First-principles data

According to PBE0-D3(BJ), gaseous Co(CO)4 has a dipole moment μ of 0.36 D, an energy of the highest occupied molecular orbital of -7.06 eV, a computed HOMO–LUMO gap of 3.74 eV, a zero-point vibrational correction of 84.7 kJ mol⁻¹, a standard molar entropy at 298 K of 410 J/(mol K) and a harmonic vibrational frequency of the most intense IR band of 2121 cm⁻¹.

According to ωB97X-D3(BJ), gaseous MoHI3 has a total dipole moment of 0.47 D.